First-principles data

Crystal & Symmetry & Functional & Remark & Result \\
\hline
Cu2InAlO4 (copper indium aluminum oxide) & P2/m & PW91 & - & directional harmonic mean hole mass ⟨1/mh*⟩⁻¹ 1.237 m₀ \\
MnZn4S5 & P3m1 & DFT-PBEsol & - & directional harmonic mean hole mass ⟨1/mh*⟩⁻¹ 0.673 m₀; largest local magnetic moment (spin contribution) 4.464 Bohr magnetons \\
LiO3Cl & Pnma & MACE-MPA-0 (machine-learned potential) & without LO-TO splitting & ω_max(Γ) 919 cm^-1 \\
Ga6N5P & Cm & GFN1-xTB (tight binding) & - & volume per atom 14.6 Å³ per atom \\